Calculated properties

1. baddeleyite-type HfO2, Ca–F complex (Ca_Hf–F_O), charge 0, spin 1/2, on the O site with 3 Hf at a mean 2.08 Å, about C1 symmetry, nucleus: Hf with 7 O at 2.02 to 2.34 Å, 2.04 Å from the atom with the most spin: r2SCAN on HSE06 geometries (remark: this charge is never the stable one; the isotropic part lacks core polarization) isotropic hyperfine coupling constant of ¹⁷⁷Hf -23.3 MHz, dipolar ¹⁷⁷Hf hyperfine coupling constant T (A∥ = a_iso + 2T) -1.02 MHz